First-principles data

Q: What does HSE06 give for the V_C-V_Si complex in 4H-carborundum (space group #186) (quasi-cubic (k) C and Si sites, total magnetic moment 1 μ_B for q = -1 and 0 μ_B for q = -2, metastable configuration for q = -2)?
A: The ΔQ in the one-dimensional configuration coordinate diagram (-1/-2) is 0.76 amu^½ Å and the largest shift in atomic position between the relaxed -1 and -2 charge states is 0.07 Å.